Computed values

Q: What does r2SCAN + harmonic transition-state theory give for a Ga dangling bond back-bonded to three N atoms near the interface of SiO2 on the polar faces of GaN (0.7 Å into the GaN from interface 1, the Ga face, (0001), of GaN against SiO2, total charge 0, reaction: Ga-H + H2O → Ga-OH + H2) (remark: one path at one site in one model; an end point may not be fully relaxed; more than one step, with one saddle converged; only H's modes are counted, with one too many at the saddle; no tunnelling; not checked against measurements)?
A: The kinetic isotope effect on the forward rate, hydrogen over deuterium (at 125 °C) is 1.1 and the kinetic isotope effect on the forward rate, hydrogen over deuterium (at 400 °C) is 1.0.

Task: estimate the LAK + Boltzmann transport result for flat (110) face of RuSi in the CsCl structure, with no adatoms or overlayer (96 Å² surface cell) (remark: the same calculation in r2SCAN missed its lab check on pure metals).
Answer: diffuseness 1 - p of electron scattering (share of drift momentum lost, 0 if specular) 0.292, added resistivity times thickness per surface of a thick film (averaged over current directions) 9.42 μΩ cm nm, added resistivity times thickness per surface of a thick film (current along [001]) 4.86 μΩ cm nm, added resistivity times thickness per surface of a thick film (current along [1-10]) 14.09 μΩ cm nm, diffuseness 1 - p of electron scattering (share of drift momentum lost, 0 if specular) (before relaxation) 0.358 and added resistivity times thickness per surface of a thick film (if it were fully diffuse) 32.32 μΩ cm nm

Q: What does r2SCAN ΔSCF give for an In atom (with a share of the trapped electrons; neighbours O at 2.10, 2.25, 2.26 and 2.30 Å; nearest metal In at 2.74 Å; 1.98 Å from the defect) at an O vacancy holding one H (charge -1; as H on metal; the missing O was bonded to 2 In and 1 Ga; nearest metals In at 1.6 Å, In at 2.0 Å, In at 2.9 Å, In at 3.5 Å and Ga at 3.5 Å) in InGaZnO4 in a low-density amorphous state at 5.24 g/cm³ (remark: not checked against measurements; a learned potential made the glass; metals trap two of the electrons, and in HSE06 such forms are almost never as stable as charge +1; without the cell's charged background, about 0.2 eV higher per unit of positive charge)?
A: The core-level In 3d binding-energy shift (relative to its element's mean in the defect-free film) is -0.09 eV.

Task: estimate the r2SCAN+rVV10 result for the reaction O-Hf(C5H5)(NMe2)2* + H2 → O-HfH(C5H5)(NMe2)* + HNMe2 (co-reactant's ligand exchange; following O-H* + HfCp(NMe2)3 → O-Hf(C5H5)(NMe2)2* + HNMe2; the grafted Hf is bonded to one O of the surface) on OH-terminated α-cristobalite SiO2(101), 4.9 single SiOH/nm² (1.63 nm² cell) (remark: other bonds change too).
Answer: zero-point correction to the reaction energy (from the separated reactants to the separated products) 0.18 eV